| crystal | space group | functional | mixing enthalpy (reference states: Si and Sn, both in space group Fd$\bar{3}$m) [meV per atom] |
|---|---|---|---|
| tetragonal ordered Sn$_{0.75}$Si$_{0.25}$ | P$\bar{4}$m2 | r²SCAN | 110.9 |